Computed values

Q: What does r²SCAN+rVV10 give for C6H7N3 (P21/c)?
A: The out-of-plane (⊥ ab) electron effective mass m* is 0.89 m_e and the electron effective mass me* along the a direction is 5.1 m_e.

Q: What does r²SCAN+rVV10 give for C7H7N2O8Pr (P-1)?
A: The electron effective mass in a direction tilted 3 degrees from the a axis is 2.6 m_e, the electron effective mass at 6° from c* is 14 m_e and the me* at 12° from b is 41 m_e.

Q: What does r2SCAN meta-GGA give for K2Ag2PuS4 (C2/m)?
A: The electron m* (∥ b) is 2.9 m_e and the electron effective mass me* along the a direction is 14 m_e.

Task: estimate the r²SCAN+U+rVV10 result for MnV5Cl12 (C2/m).
Answer: electron effective mass me* along the a direction 2.7 m_e and electron m* (∥ b) 5.3 m_e

Task: estimate the r2SCAN meta-GGA result for Na2Sc2TeS6 (C2/m).
Answer: electron m* (∥ b) 1.6 m_e, electron effective mass at 4° from [101] 2.0 m_e and effective mass of electrons in the [10−1] direction 6.4 m_e

Q: What does r²SCAN+rVV10 give for Rb2TlScBr6 (R-3)?
A: The conduction-band effective mass parallel to the ab plane is 2.0 m_e and the effective mass of electrons along the crystallographic c axis is 3.4 m_e.

Task: estimate the r²SCAN+U result for LiUF4 (C2/c).
Answer: effective mass mn* for electrons 9° away from the c axis 0.72 m_e, electron m* (∥ b) 0.74 m_e and electron effective mass at 9° from the normal to the bc plane 0.78 m_e

Q: What does r²SCAN+U give for Na3Y2MoO6 (C2/m)?
A: The electron m* (∥ b) is 0.99 m_e and the electron effective mass me* along the a direction is 1.0 m_e.